First-principles data

C12H12Cl4N10Zn in P-1 was studied in r2SCAN+rVV10, where its EFG Vzz (Zn) equals -2.25 ×10²¹ V/m², its electric field gradient asymmetry η at the zinc nucleus equals 0.71, its magnitude of CQ(Zn) equals 6.64 MHz and its highest NQR transition frequency for Zn equals 1.84 MHz.

Within DFT (r2SCAN), Y3Zn9In2 in Immm, orthorhombic is found to have an ε′(633 nm) of -6.2 and an optical dielectric constant (imaginary part, 633 nm) of 19.

Within DFT (r2SCAN), Ba2Ir2Sn2B in C2/m, monoclinic is found to have an average Bader volume per Ba atom of 28.0 Å³, an average Bader volume per Ir atom of 28.7 Å³, an average Bader volume per Sn atom of 29.5 Å³ and an average Bader volume per B atom of 11.2 Å³.

Sc3Zn3Al in Imm2, orthorhombic was studied in DFT (r2SCAN), where its volume dependence of the magnetic moment, ∂ln m/∂ln V equals -0.27 and its K equals 79.1 GPa.

Within r2SCAN shifted to the HSE06 gap, Sr2Cu(SeO3)3 in P-1, triclinic is found to have a n(0) of 1.80, a clamped-ion dielectric permittivity ε(∞) of 3.24, a refractive index at 589 nm of 1.83, a double refraction at long wavelengths of 0.057, a Δn at 589 nm of 0.069 and a νd of 37.

BaAgGa2Al in I-4m2, tetragonal was studied in DFT (r2SCAN), where its shear modulus G equals 35.1 GPa, its modulus of elasticity equals 87.2 GPa, its Poisson's ratio (μ) equals 0.24, its D_calc equals 5.98 g/cc, its K equals 56.7 GPa and its AU equals 0.32.

Within r2SCAN+U, Co2P3O10 in C2/c, monoclinic is found to have an average Bader charge of Co of 1.66 e, an average Bader charge of P of 3.89 e and an average Bader charge of O of -1.50 e.

Within DFT (r2SCAN), Sc5Fe2In4 in Pbam, orthorhombic is found to have a volume per atom of 20.3 A^3/atom.

RuRh4Ga5 in P4/mmm, tetragonal was studied in DFT (r2SCAN), where its shear modulus G equals 89.9 GPa, its modulus of elasticity equals 237 GPa, its Poisson's ratio (μ) equals 0.32, its D_calc equals 10.6 g/cc, its K equals 213 GPa and its AU equals 0.01.

TaMnGaC in P63mc was studied in DFT (r2SCAN), where its CIELAB lightness L* equals 77, its CIELAB a* (+ red, − green) equals 0.00, its colour coordinate b* equals 2 and its CIELAB chroma C* equals 2.

Sr2InGe2 in P4/mbm, tetragonal was studied in DFT (r2SCAN), where its ρλ along the worst axis equals 28.0 ×10⁻¹⁶ Ω m².

Within hybrid DFT (HSE06), Na3YCr2S6 in C2/m, monoclinic is found to have a computed bandgap of 2.64 eV.

Sr2La2CoW2O12 in R-3m, rhombohedral was studied in r2SCAN+U, where its saturation magnetization equals 0.14 T.

Within DFT (r2SCAN), Fe2Co5Si in Pbam, orthorhombic is found to have a plasma frequency of 4.44 eV, a root-mean-square Fermi velocity of 3.99 ×10⁵ m/s, a λ × ρ0 of 12.9 ×10⁻¹⁶ Ω m², a lowest Drude plasma frequency of 4.08 eV, a highest plasma frequency ωp in any direction of 4.78 eV and a ρ0λ along the best axis of 11.2 ×10⁻¹⁶ Ω m².

Within DFT (r2SCAN), La3TaO7 in Cmmm, orthorhombic is found to have an average Bader volume per La atom of 18.8 Å³, an average Bader volume per Ta atom of 9.0 Å³ and an average Bader volume per O atom of 14.8 Å³.

Cu2Cr2O7 in Fdd2 was studied in hybrid DFT (HSE06), where its computed bandgap equals 2.05 eV.